r2SCAN predicts that rhombohedral Ba$_{2}$Pb$_{2}$ZrO$_{6}$ (space group R$\bar{3}$) has a calculated bandgap of 2.5 eV. HSE06 predicts that monoclinic lanthanum pyrosilicate (La$_{2}$Si$_{2}$O$_{7}$) (space group C2/m) has a calculated bandgap of 6.2 eV.